Task: estimate the GGA-PBEsol result for PdPtGe₂(1 0 0) surface [Pmn2₁, orthorhombic] (5.5 Å film).
Answer: near-Fermi-level density of states (DOS, window half-width ≈ 0.2 eV) 0.471 states/eV per atom

Task: estimate the LDA result for Nb₃S₄(0001) surface [P6₃/m, hexagonal] (8.4 Å film).
Answer: near-Fermi-level density of states (DOS, window half-width ≈ 0.2 eV) 0.675 states/eV per atom

Task: estimate the r²SCAN result for Mn₃Ir [P6₃/mmc, hexagonal].
Answer: near-Fermi-level density of states (DOS, window half-width ≈ 0.2 eV) 1.080 states/eV per atom

Q: What does LDA give for WMoSi₄ [Cmmm, orthorhombic] (remark: doubtful)?
A: The near-Fermi-level density of states (DOS, window half-width ≈ 0.2 eV) is 0.087 states/eV per atom.

Task: estimate the LDA result for MgZr₂TiBi₂(1 0 0) surface [Immm, orthorhombic] (6.3 Å film) (remark: doubtful: the cell's symmetry or starting geometry may have kept it from a lower structure).
Answer: near-Fermi-level density of states (DOS, window half-width ≈ 0.2 eV) 0.975 states/eV per atom

Q: What does LDA give for B20 NiSi [P213]?
A: The near-Fermi-level density of states (DOS, window half-width ≈ 0.2 eV) is 0.319 states/eV per atom.

Q: What does GGA-PBEsol give for the (11-20) surface of VN [P63mc] (8.9 Å film)?
A: The near-Fermi-level density of states (DOS, window half-width ≈ 0.2 eV) is 0.801 states/eV per atom.

Q: What does LDA give for the (110) surface of MgIn [P4/mmm] (11.6 Å film)?
A: The near-Fermi-level density of states (DOS, window half-width ≈ 0.2 eV) is 0.457 states/eV per atom.

Task: estimate the GGA-PBEsol result for a (100) film of Y2Ni2Ge (about 8 Å thick (on the ordered crystal's own axes), with Cu for the outermost Ni).
Answer: near-Fermi-level density of states (DOS, window half-width ≈ 0.2 eV) 0.817 states/eV per atom

Q: What does rev-vdW-DF2 give for W₃Mo₂(0 0 1) surface [C2/m, monoclinic] (5.0 Å film)?
A: The near-Fermi-level density of states (DOS, window half-width ≈ 0.2 eV) is 1.038 states/eV per atom.

Task: estimate the r²SCAN result for SrAg₂Hg [Cmcm, orthorhombic].
Answer: near-Fermi-level density of states (DOS, window half-width ≈ 0.2 eV) 0.390 states/eV per atom

Q: What does r²SCAN give for MoAlSi(0001) surface [P3₂12, trigonal] (6.6 Å film)?
A: The near-Fermi-level density of states (DOS, window half-width ≈ 0.2 eV) is 0.735 states/eV per atom.

Q: What does LDA give for NiAs-type SnCu(101̄0) surface (14.3 Å film) (remark: doubtful)?
A: The near-Fermi-level density of states (DOS, window half-width ≈ 0.2 eV) is 0.352 states/eV per atom.

Q: What does r²SCAN give for a sheet of HfVS₄ [C2/m, monoclinic] (2 layers)?
A: The near-Fermi-level density of states (DOS, window half-width ≈ 0.2 eV) is 0.293 states/eV per atom, the spin polarization around the Fermi energy is 93.32 % and the largest on-site spin moment is 1.115 Bohr magnetons.

Task: estimate the r²SCAN result for the (101) surface of Zr2Rh [I4/mcm] (8.4 Å film).
Answer: near-Fermi-level density of states (DOS, window half-width ≈ 0.2 eV) 1.151 states/eV per atom

Q: What does LDA (VWN) give for gamma TiAl(1 1 0) surface (10.0 Å film)?
A: The near-Fermi-level density of states (DOS, window half-width ≈ 0.2 eV) is 0.927 states/eV per atom.

Q: What does LDA give for the (010) surface of PtNiSi2 [Pmc21] (11.5 Å film)?
A: The near-Fermi-level density of states (DOS, window half-width ≈ 0.2 eV) is 0.486 states/eV per atom.

Task: estimate the GGA-PBEsol result for fluorite-type CoSi₂(1 1 0) surface [Fm3̄m, cubic] (5.6 Å film).
Answer: near-Fermi-level density of states (DOS, window half-width ≈ 0.2 eV) 0.480 states/eV per atom

Task: estimate the rev-vdW-DF2 result for MnP-type PdSi(0 1 0) surface (6.9 Å film).
Answer: near-Fermi-level density of states (DOS, window half-width ≈ 0.2 eV) 0.377 states/eV per atom

Q: What does optB88-vdW give for Ti₂HfCN₂(0 1 0) surface [Imm2, orthorhombic] (6.5 Å film)?
A: The near-Fermi-level density of states (DOS, window half-width ≈ 0.2 eV) is 0.316 states/eV per atom.

Q: What does WC give for GeSnC₂(112̄0) surface [R3m, rhombohedral] (3.4 Å film)?
A: The near-Fermi-level density of states (DOS, window half-width ≈ 0.2 eV) is 0.393 states/eV per atom.

Task: estimate the GGA-PBEsol result for Tl₂PbSnTe₄(1 0 0) surface [C2/m, monoclinic] (22.2 Å film).
Answer: near-Fermi-level density of states (DOS, window half-width ≈ 0.2 eV) 0.603 states/eV per atom

Task: estimate the GGA-PBEsol result for the (010) surface of IrPtGeSi [P21/m] (3.6 Å film).
Answer: near-Fermi-level density of states (DOS, window half-width ≈ 0.2 eV) 0.453 states/eV per atom

Task: estimate the WC result for the (111) surface of L12 LaPb3 [Pm-3m] (8.6 Å film) (remark: doubtful).
Answer: near-Fermi-level density of states (DOS, window half-width ≈ 0.2 eV) 0.500 states/eV per atom

Q: What does GGA-PBEsol give for Ru₃Ag [P4/mmm, tetragonal]?
A: The near-Fermi-level density of states (DOS, window half-width ≈ 0.2 eV) is 1.283 states/eV per atom, the Hill shear modulus is 116.4 GPa, the VRH Young's modulus is 302.1 GPa, the stiffness matrix element C11 is 454.8 GPa, the stiffness matrix element C12 is 130.6 GPa and the stiffness matrix element C13 is 191.0 GPa.

Q: What does GGA-PBEsol give for HfMoCN(112̄0) surface [P3m1, trigonal] (5.9 Å film)?
A: The near-Fermi-level density of states (DOS, window half-width ≈ 0.2 eV) is 0.603 states/eV per atom.

Q: What does GGA-PBE give for TaWO₄ [Cmmm, orthorhombic]?
A: The near-Fermi-level density of states (DOS, window half-width ≈ 0.2 eV) is 0.440 states/eV per atom.

Task: estimate the GGA-PBEsol result for AuAg₃(0001) surface [P6₃/mmc, hexagonal] (7.1 Å film) (remark: doubtful).
Answer: near-Fermi-level density of states (DOS, window half-width ≈ 0.2 eV) 0.479 states/eV per atom

Q: What does GGA-PBEsol give for Lu₂Pt₂BiSb(112̄0) surface [R3m, rhombohedral] (9.2 Å film) (remark: doubtful)?
A: The near-Fermi-level density of states (DOS, window half-width ≈ 0.2 eV) is 0.130 states/eV per atom.

Task: estimate the GGA-PBEsol result for HfTa₂C₃(101̄0) surface [P3̄m1, trigonal] (8.3 Å film).
Answer: near-Fermi-level density of states (DOS, window half-width ≈ 0.2 eV) 0.356 states/eV per atom

Task: estimate the PW91 result for Ti₂CoNiSi₂(1 0 0) surface [Pmn2₁, orthorhombic] (5.5 Å film).
Answer: near-Fermi-level density of states (DOS, window half-width ≈ 0.2 eV) 1.000 states/eV per atom

Q: What does GGA-PBE give for CoFe(112̄0) surface [R3̄m, rhombohedral] (7.6 Å film)?
A: The near-Fermi-level density of states (DOS, window half-width ≈ 0.2 eV) is 1.228 states/eV per atom, the spin polarization around the Fermi energy is -64.31 % and the largest on-site spin moment is 2.925 Bohr magnetons.